Simulation summary

| crystal | symmetry | functional | result |
|---|---|---|---|
| As3La | C2/m | r2SCAN | G 34.1 GPa; modulus of elasticity 87.7 GPa; lateral contraction ratio ν 0.29; ρ_calc 6.36 g cm⁻³; hydrostatic bulk modulus 67.6 GPa; universal elastic anisotropy (AU) 0.42 |
| CsPuBS4 | P-1 | r2SCAN | nearest-neighbour B–S distance 1.93 Å; nearest-neighbour Pu–S distance 2.65 Å; nearest-neighbour Cs–S distance 3.48 Å |